Task: estimate the GGA-PBEsol result for hexagonal Ni5 Pr1 (P6/mmm) ((0001) in-plane biaxial strain of +2.4%, no out-of-plane cell relaxation).
Answer: mean distance to the nearest neighbour 2.489 Å, shortest distance from Pr to its first shell of neighbours 2.830 Å and longest distance from Pr to its first shell of neighbours 3.141 Å

Q: What does HSE06+D3 give for monoclinic As1 Br1 Te1 (C2/m) (using the TeAsI cell parameters)?
A: The mean distance to the nearest neighbour is 2.715 Å and the mean distance from the Br site to its 2 nearest neighbours is 2.871 Å.

Q: What does r²SCAN give for rhombohedral Au2 Mg2 Pb2 Sr1 (R-3m) (using the SrMg2Au2Sn2 cell parameters)?
A: The mean distance to the nearest neighbour is 2.890 Å and the mean distance from the Pb site to its 10 nearest neighbours is 3.141 Å.

Q: What does r²SCAN give for orthorhombic Al8 As1 N2 P4 Sb1 (Fmm2) (ε = +4.5% along [001], all other strain components zero)?
A: The mean distance to the nearest neighbour is 2.280 Å, the shortest distance from As to its first shell of neighbours is 2.442 Å and the longest distance from As to its first shell of neighbours is 2.453 Å.

Task: estimate the r²SCAN result for monoclinic As3 Bi3 Nb4 Ta2 (Cm) ((100) in-plane biaxial strain of +3%, no out-of-plane cell relaxation).
Answer: mean distance to the nearest neighbour 2.734 Å, shortest distance from Nb to its first shell of neighbours 2.642 Å and longest distance from Nb to its first shell of neighbours 2.939 Å

Task: estimate the r2SCAN+D3(BJ) result for trigonal ordered HfS0.5Se1.5 (P3m1) ((0001) in-plane biaxial strain of -3%, no out-of-plane cell relaxation).
Answer: mean distance to the nearest neighbour 2.594 Å, shortest distance from S to its first shell of neighbours 2.516 Å and longest distance from S to its first shell of neighbours 2.516 Å

Q: What does r²SCAN give for orthorhombic Al2 Cu1 Ir2 Mn1 Zr2 (Fmm2) ((100) in-plane biaxial strain of +2.25%, no out-of-plane cell relaxation)?
A: The mean distance to the nearest neighbour is 2.682 Å, the shortest distance from Ir to its first shell of neighbours is 2.688 Å and the longest distance from Ir to its first shell of neighbours is 3.260 Å.

Q: What does r2SCAN+D3(BJ) give for monoclinic C6H2F4O2 (P21/c) ((010) in-plane biaxial strain of +3%, no out-of-plane cell relaxation)?
A: The mean distance to the nearest neighbour is 1.239 Å, the shortest distance from F to its first shell of neighbours is 1.338 Å and the longest distance from F to its first shell of neighbours is 1.341 Å.

Q: What does HSE give for CeNF (R-3m) (+1.8% shear strain between [1-100] and [0001])?
A: The mean distance to the nearest neighbour is 2.315 Å, the shortest distance from F to its first shell of neighbours is 2.507 Å and the longest distance from F to its first shell of neighbours is 2.839 Å.

Q: What does GGA-PBEsol give for NaBaCdAs (P4/nmm) (on the lattice of NaBaCdSb)?
A: The mean distance to the nearest neighbour is 3.343 Å and the mean distance from the As site to its 8 nearest neighbours is 3.261 Å.

Q: What does r2SCAN+D3(BJ) give for monoclinic Re1 S6 V2 (Cm) (ε = +1.5% along [010], all other strain components zero)?
A: The mean distance to the nearest neighbour is 2.339 Å, the shortest distance from V to its first shell of neighbours is 2.333 Å and the longest distance from V to its first shell of neighbours is 2.348 Å.

Q: What does GGA-PBEsol give for W2Ru7Co (P3m1) (+2.25% shear strain between [1-100] and [0001])?
A: The mean distance to the nearest neighbour is 2.595 Å, the shortest distance from Ru to its first shell of neighbours is 2.521 Å and the longest distance from Ru to its first shell of neighbours is 2.766 Å.

Q: What does r²SCAN give for rhombohedral C1 Ga1 W2 (R-3m) (using the Nb2GaC cell parameters)?
A: The mean distance to the nearest neighbour is 2.330 Å and the mean distance from the W site to its 3 nearest neighbours is 2.134 Å.

Task: estimate the HSE result for trigonal silver thioaluminate (P3m1) (applied [1-100]–[0001] shear of +3%).
Answer: mean distance to the nearest neighbour 2.406 Å, shortest distance from S to its first shell of neighbours 2.369 Å and longest distance from S to its first shell of neighbours 2.719 Å

Q: What does HSE give for cubic Cl6 K1 V1 (F-43m) (ε = +2% along [111], all other strain components zero)?
A: The mean distance to the nearest neighbour is 2.404 Å, the shortest distance from K to its first shell of neighbours is 3.505 Å and the longest distance from K to its first shell of neighbours is 3.552 Å.

Q: What does r²SCAN give for tetragonal Ca1 Ge1 Ni2 Si1 (P4/nmm) (using the CaPt2GeSi cell parameters)?
A: The mean distance to the nearest neighbour is 2.607 Å and the mean distance from the Ni site to its first shell of neighbours is 2.462 Å.